Calculated properties

Q: What does PBE0-D3(BJ)//ωB97X-D3(BJ) give for O atom loss from gaseous (COF)2 to form CFCFO (parent molecule: oxalyl fluoride) (remark: not checked against measurements; a ground state's spin is unsure)?
A: The bond dissociation energy at 0 K is 7.78 eV.

Task: estimate the optB88-vdW//r²SCAN+rVV10 result for the reaction [C5H7O2]* + Hf(OtBu)4 → OtBu* + [C5H7O2]Hf(OtBu)3 (Hf(OtBu)4 = tetrakis(tert-butoxo)hafnium) at a full inhibitor layer of acetylacetone (enol) (bound by Hacac + NH2* → C5H7O2* + NH3; 3.4 per nm²) on amorphous Si3N4 with surface densities of 4.3 NH2 and 4.3 NH per nm² (1.16 nm² of surface per supercell) (remark: not checked against measurements; from a constrained structure, not a true saddle; its edge-sharing tetrahedra may be unusually reactive; one patch of a glass that a learned potential made; the slab has a lower form).
Answer: TS energy relative to separated reactants 5.84 eV

Q: What does r²SCAN+rVV10 give for wurtzite AlN ((0001) film at -1% biaxial strain) (remark: this method missed its lab check)?
A: The electromechanical coupling coefficient k_t² is 5.2 %.

Q: What does HSE06 on r²SCAN+rVV10 geometries give for monoclinic (P21/c) Hf0.5Zr0.5O2 with Sc on 6.25% of the cation sites and compensating vacancies on 1.56% of the O sites (clamped to the polar phase's (001) plane at -3% biaxial strain, in its own lowest orientation, one quasi-random Hf15Zr15Sc2O63 cell) (remark: not checked against measurements)?
A: The E_HOMO − E_HOMO(polar Pca2_1 film), anion-aligned is -0.18 eV and the CBM position referenced to the CBM of the polar Pca21 film, using anion alignment is 0.00 eV.

Task: estimate the r2SCAN result for an O atom (neighbours Ga at 1.82 Å (which has 4 O), Ga at 1.83 Å (4 O), Ga at 1.85 Å (4 O)) in amorphous Ga2O3 (melt-quench model no. 3, without defects) (remark: not checked against measurements; a learned potential made the glass).
Answer: O 1s binding energy shift in the initial-state approximation, relative to the O mean in the pristine film 0.23 eV

Q: What does rev-vdW-DF2 give for Ti(N(CH3)2)2(HCl)(NH) adsorbed on N/Ti-terminated TiN(100)?
A: The q_ads (Bader) is -0.39 e, the work function shift on adsorption at 1 adsorbate per 1.07 nm² is -0.52 eV and the upper end of the adsorbate's harmonic vibrational spectrum is 3404 cm-1.

Q: What does r2SCAN give for an In atom (bonded to 5 O; 3.82 Å from the defect) at interstitial H (charge -1; as a hydroxyl; nearest metals Zn at 2.2 Å, Ga at 2.4 Å, Ga at 2.6 Å, In at 2.7 Å and Ga at 3.1 Å) in amorphous InGaZnO4 (remark: such values missed their lab check, which had only other elements; a learned potential made the glass; the structure isn't a minimum in HSE06; metals trap two of the electrons, and in HSE06 such forms are almost never as stable as charge +1; includes a lasting rearrangement of the glass)?
A: The ¹¹⁵In NMR quadrupolar coupling parameter C_Q is -62 MHz and the η (EFG) is 0.65.

Q: What does rev-vdW-DF2 give for RuCp2 adsorbed on Ru(0001)?
A: The minimum bond length from adsorbed-species carbon to surface ruthenium is 2.35 Å, the max. Ru-C bond length (adsorbate) is 2.22 Å and the maximum C–C bond distance in the adsorbate is 1.47 Å.